When the silver gallium tin antimonide Ag<sub>4</sub>GaSnSb<sub>2</sub> [Pmm2, #25] is calculated with GGA-PBEsol, the volume is 20.3 Å³ per atom.
We ran HSE on neutral antisite In on the Ga sublattice (8-fold site) in Sr-In-Ga compound SrIn<sub>4</sub>Ga<sub>3</sub> [P4/mmm, #123] (32-atom cell) and found that its density of states within about 0.4 eV of the Fermi level is 0.288 states/eV per atom.